Computed values

According to RPBE on rescaled rev-vdW-DF2 geometries, Ge in place of one Ru atom 4.2 Å below the Ru(0001) surface (remark: the same calculation in rev-vdW-DF2 missed its lab check on pure metals) has a substitution energy of Ge for Ru relative to bulk Ge and bulk Ru of 0.28 eV.
According to RPBE on r²SCAN geometries, Ag on Ta's site in amorphous TaB2 (mean over sites) (remark: not checked against measurements; a learned potential made the glass) has an E_sub (vs. bulk Ag and bulk Ta) of 3.20 eV.
According to BEEF-vdW on rescaled rev-vdW-DF2 geometries, Sn_Ru in RuAl(100) (Al-terminated, site depth 1.3 Å) (remark: the same calculation in rev-vdW-DF2 missed its lab check on pure metals; metastable, as the impurity lies lower away from the site) has an energy to substitute tin for ruthenium, with solid α-tin and solid ruthenium as reservoirs of 2.61 eV and a segregation energy relative to the equivalent site 4.3 Å below the surface (negative if this site is favored) of 1.27 eV.
According to BEEF-vdW on rescaled rev-vdW-DF2 geometries, substitutional Ir at the Ni site 4.0 Å below the Ni/Si-terminated NiSi(111) surface (axes b < a < c) (remark: the same calculation in rev-vdW-DF2 missed its lab check on pure metals) has a substitution energy ΔE_sub (Ir source: solid Ir, Ni sink: bulk ferromagnetic Ni) of -0.35 eV.
According to rev-vdW-DF2, Ta_Si in CoSi(100) (Co/Si-terminated, site depth 0.6 Å) (remark: this method missed its lab check on pure metals; the clean slab may be magnetic) has a substitution energy of Ta for Si relative to bulk Ta and bulk Si of 0.84 eV.
According to rev-vdW-DF2, Cu in place of one Si atom 3.2 Å below the Si-terminated Mo3Si(110) surface (remark: this method missed its lab check on pure metals) has a substitution energy of Cu for Si relative to bulk Cu and bulk Si of 1.38 eV.
According to r²SCAN+rVV10 on rescaled rev-vdW-DF2 geometries, Ta in place of one Si atom in the top plane of the Si-terminated PtSi(011) surface (axes b < a < c, Ta relaxes off the site) (remark: the same calculation in rev-vdW-DF2 missed its lab check on pure metals; a host atom moved far off its site) has a substitution energy of Ta for Si relative to bulk Ta and bulk Si of 2.50 eV and a segregation energy relative to the equivalent site 5.1 Å below the surface (negative if this site is favored) of 0.56 eV.
At the r²SCAN+rVV10 on rescaled rev-vdW-DF2 geometries level, substitutional Ag at the Al site 2.2 Å below the Al/Ir-terminated IrAl(110) surface (remark: the same calculation in rev-vdW-DF2 missed its lab check on pure metals) shows a substitution energy of Ag for Al relative to bulk Ag and bulk Al of 3.98 eV and a segregation energy relative to the equivalent site 4.4 Å below the surface (negative if this site is favored) of 0.28 eV.
At the BEEF-vdW on rescaled rev-vdW-DF2 geometries level, Pt in place of one Si atom in the top plane of the Si-terminated MnP-type RhSi(011) surface (axes b < a < c) (remark: the same calculation in rev-vdW-DF2 missed its lab check on pure metals) shows a substitution energy of Pt for Si relative to bulk Pt and bulk Si of 1.72 eV and a segregation energy relative to the equivalent site 4.2 Å below the surface (negative if this site is favored) of -1.18 eV.
According to rev-vdW-DF2, Al replacing one Ni atom at a depth of 4.4 Å in Ni-terminated δ-Ni2Si(100) (axes b < a < c) (remark: this method missed its lab check on pure metals; the clean slab may be magnetic) has a substitution energy ΔE_sub (Al source: solid Al, Ni sink: bulk ferromagnetic Ni) of 0.65 eV.
According to RPBE on rescaled rev-vdW-DF2 geometries, a single Ru impurity on a lattice site in the uppermost plane of the stepped (211) surface of Rh (remark: the same calculation in rev-vdW-DF2 missed its lab check on pure metals) has a substitution energy of Ru for Rh relative to bulk Ru and bulk Rh of 0.54 eV and a segregation energy relative to the equivalent site 4.5 Å below the surface (negative if this site is favored) of 0.48 eV.
At the rev-vdW-DF2 level, P in place of one Si atom 0.6 Å below the Si-terminated hexagonal MoSi2(10-11) surface (remark: this method missed its lab check on pure metals) shows an E_form(P_Si) with respect to PH3(g) − 3/2 H2(g) and solid Si of -0.69 eV and a segregation energy relative to the equivalent site 4.5 Å below the surface (negative if this site is favored) of -0.61 eV.
At the r²SCAN+rVV10 on rescaled rev-vdW-DF2 geometries level, Br in place of one Ni atom 2.0 Å below the ferromagnetic Ni(111) surface (remark: the same calculation in rev-vdW-DF2 missed its lab check on pure metals) shows an energy to replace nickel with bromine, using ferromagnetic solid nickel and gas-phase HBr minus ½ H2 as reservoirs of 3.19 eV and a segregation energy relative to the equivalent site 4.0 Å below the surface (negative if this site is favored) of 0.07 eV.
According to PBEsol on r²SCAN geometries, Ir at an Ti site in a-TiSi (mean over sites) (remark: not checked against measurements; a learned potential made the glass) has an E_sub (vs. bulk Ir and bulk Ti) of 0.07 eV.
According to BEEF-vdW on rescaled rev-vdW-DF2 geometries, Ge substituting for one Cu atom at a depth of 2.5 Å in Cu(110) (remark: the same calculation in rev-vdW-DF2 missed its lab check on pure metals) has a substitution energy of Ge for Cu relative to bulk Ge and bulk Cu of 0.13 eV and a segregation energy relative to the equivalent site 3.7 Å below the surface (negative if this site is favored) of 0.05 eV.
At the r²SCAN+rVV10 on rescaled rev-vdW-DF2 geometries level, N substituting for one Nb atom in the first layer of the Nb(110) surface (N relaxes off the site) (remark: the same calculation in rev-vdW-DF2 missed its lab check on pure metals) shows an E_form(N_Nb) with respect to NH3(g) − 3/2 H2(g) and solid Nb of -0.57 eV and a segregation energy relative to the equivalent site 4.6 Å below the surface (negative if this site is favored) of -1.27 eV.